Simulation summary

At the GGA-PBEsol level, KNbSe3 (space group R3m, No. 160) (remark: doubtful: the cell is unstable against strain in DFT) shows an elastic constant C11 of 65.69 GPa, an elastic constant C12 of 41.47 GPa, an elastic constant C13 of 28.17 GPa, an elastic constant C33 of 58.28 GPa and an elastic constant C44 of -14.04 GPa.
According to EAM (force field), CuAl2 (copper dialuminide) (space group Fm-3m, No. 225) (on the lattice of AuAl2) has an elastic constant C11 of 21.08 GPa, an elastic constant C12 of 34.85 GPa and an elastic constant C44 of -27.35 GPa.
At the GGA-PBE level, Co (space group Im-3m) (remark: doubtful: the cell is unstable against strain in DFT) shows an elastic constant C11 of 180.5 GPa, an elastic constant C12 of 206.4 GPa and an elastic constant C44 of 131.9 GPa.
At the GGA-PBEsol level, OsCo (space group Pm-3m, No. 221) (remark: doubtful: the cell is unstable against strain in DFT) shows an elastic constant C11 of 218.4 GPa, an elastic constant C12 of 391.7 GPa and an elastic constant C44 of 230.4 GPa.
According to GGA-PBEsol, AgNO3 (silver(I) nitrate) (space group R3m, No. 160) has an elastic constant C11 of 81.45 GPa, an elastic constant C12 of 68.28 GPa, an elastic constant C13 of 19.84 GPa, an elastic constant C33 of 44.43 GPa and an elastic constant C44 of 1.04 GPa.
At the PET-OMat-S (machine-learned potential) level, ScAl3C3 (space group P-6m2) shows an elastic constant C11 of 233.9 GPa, an elastic constant C12 of 127.0 GPa, an elastic constant C13 of 39.95 GPa, an elastic constant C33 of 252.2 GPa and an elastic constant C44 of -18.06 GPa.
According to SevenNet-l3i5 (machine-learned potential), Ge2Si (space group Fm-3m, No. 225) (on the lattice of Pt2Si) has an elastic constant C11 of 192.3 GPa, an elastic constant C12 of 211.9 GPa and an elastic constant C44 of -64.12 GPa.
According to PET-OMat-S (machine-learned potential), ReAg (space group Pm-3m, No. 221) (remark: doubtful: the cell is unstable against strain in DFT) has an elastic constant C11 of 153.9 GPa, an elastic constant C12 of 242.9 GPa and an elastic constant C44 of 169.9 GPa.
At the PET-OMat-S (machine-learned potential) level, PdAu2In3 (space group R3m, No. 160) shows an elastic constant C11 of 69.49 GPa, an elastic constant C12 of 69.97 GPa, an elastic constant C13 of 63.07 GPa, an elastic constant C33 of 69.28 GPa and an elastic constant C44 of -7.42 GPa.
According to PET-MAD-S 1.6 (machine-learned potential), Hg2AsF (space group R3m) has an elastic constant C11 of 66.58 GPa, an elastic constant C12 of 66.85 GPa, an elastic constant C13 of 20.02 GPa, an elastic constant C33 of 33.48 GPa and an elastic constant C44 of 6.49 GPa.
According to vdW-DF-cx, Ti (space group Im-3m) (remark: doubtful: the cell is unstable against strain in DFT) has an elastic constant C11 of 99.25 GPa, an elastic constant C12 of 118.8 GPa and an elastic constant C44 of 38.90 GPa.
According to rev-vdW-DF2, MgGeO2 (space group P4mm, No. 99) (remark: doubtful: the cell is unstable against strain in DFT) has an elastic constant C11 of 68.53 GPa, an elastic constant C12 of 82.34 GPa, an elastic constant C13 of 4.33 GPa, an elastic constant C33 of 14.31 GPa and an elastic constant C44 of -10.07 GPa.